First-principles data

| Crystal | Symmetry | Case | Method | Remark | Result |
|---|---|---|---|---|---|
| monoclinic zirconium dioxide | P21/c | defect pair of germanium on the zirconium site and yttrium on the zirconium site, charge 0, spin 1/2, about C1 symmetry, nucleus: O with 3 Zr at 2.05 to 2.17 Å, 2.74 Å from the atom with the most spin | DFT-HSE06 | a lower, rearranged state exists | ¹⁷O Fermi contact term -2.77 MHz; anisotropic ¹⁷O hyperfine coupling constant b (A∥ = a + 2b) -3.10 MHz; ¹⁷O quadrupole coupling constant -0.63 MHz; η 0.87; spin density integrated over the atom's Voronoi cell 0.016 electrons; p-orbital spin population in the atom's PAW sphere 0.015 electrons |
| monoclinic HfO2 | P21/c | N on O's site next to Ti on Hf's site, charge 0, spin 1/2, on the O site with 3 Hf at a mean 2.08 Å, about C1 symmetry, nucleus: O with 3 Hf at 2.13 to 2.22 Å and 1 Ti at 2.29 Å, 2.89 Å from the atom with the most spin | PBEsol on HSE06 geometries | this charge is never the stable one | ¹⁷O Fermi contact term -6.25 MHz; anisotropic ¹⁷O hyperfine coupling constant b (A∥ = a + 2b) -3.57 MHz; ¹⁷O quadrupole coupling constant -1.35 MHz; spin density integrated over the atom's Voronoi cell 0.023 electrons |